According to ωB97X-D3(BJ), gaseous Ru(CO)4(py) (name: tetracarbonyl(pyridine)ruthenium) has a min. Ru-C distance (centre to ligand) of 1.879 Å, a longest Ru–C distance from the central atom to a ligand of 1.942 Å, a Ru–N separation of 2.187 Å, a minimum C-Ru-C angle of 90 degrees, a largest C–Ru–C bond angle of 122 degrees and a smallest C–Ru–N bond angle of 86 degrees.

At the ωB97X-D3(BJ) level, gaseous Ru(CO)4(py)⁻ (doublet, in loosely held pieces, anion of: tetracarbonyl(pyridine)ruthenium) shows a minimum interatomic separation between Ru and C of 1.882 Å and a Ru–N separation of 6.940 Å.